Calculated properties

1. alpha-aluminium oxide (space group R-3c), oxygen vacancy adjacent to a nitrogen-for-oxygen substitution, charge +2, spin 1/2, about C1 symmetry, nucleus: Al with 4 O at 1.75 to 1.96 Å and 1 N at 1.86 Å, 1.86 Å from the atom with the most spin: PBEsol on HSE06 geometries (remark: the isotropic part lacks core polarization) isotropic ²⁷Al hyperfine coupling a -29.0 MHz, axial ²⁷Al hyperfine coupling b (A∥ = a + 2b) 0.99 MHz
2. an N dangling bond (backed by three Ga) near the interface of SiO2 on GaN(1-100), 0.7 Å into the GaN from interface 2, total charge 0, reaction: N• + H2 → N-H + H: r²SCAN (remark: one path at one site in one model; not checked against measurements) forward barrier 0.20 eV, reverse barrier 0.51 eV, reaction energy (final less initial state) -0.32 eV
3. H-terminated Si(100)-(2×1), one H per dimer atom, etch step (*Ge)(*Si)(*SiH)SiH + H2O2(g) → (*Ge)(*Si)SiH(OH) + *SiH(OH) (H2O2 breaking the Si-Si dimer bond; Ge in place of one of the site's Si neighbours), 1.18 nm² slab cell: r2SCAN+rVV10 length of the new Si-O bond in the product (shorter of two) 1.63 Å, length of the new Si-O bond in the product (longer of two) 1.68 Å
4. splitting of CHOH* into co-products CH* and OH* on the (111) face of platinum: harmonic transition-state theory on optB88-vdW//rev-vdW-DF2 (remark: the same calculation in rev-vdW-DF2 missed its lab check on barriers) log10 of the forward rate constant in s⁻¹ (200 °C) 1.8, log10 of the forward rate constant in s⁻¹ (300 °C) 3.8, log10 of the forward rate constant in s⁻¹ (400 °C) 5.2, log10 of the backward rate constant in s⁻¹ (300 °C, per site at unit coverages) 6.0